{"formula": "FeAsTe", "sg": "P21/c, monoclinic", "xc": "strained cells' levels (r²SCAN, without spin-orbit coupling)", "electrons' deformation potential [eV]": 2.0}
{"formula": "VNiSi", "sg": "Pnma, orthorhombic", "xc": "r2SCAN", "net moment [μB per atom]": 0.00}